Calculated properties

[r²SCAN+rVV10] Ba2InSbSe5 (space group Cmc21): net magnetization = 0.0 μB/atom
[derived from a search for surface states (r²SCAN)] Ga(IO3)3 (space group P63): bulk bandgap retention at the surface with a semilocal functional = 82 %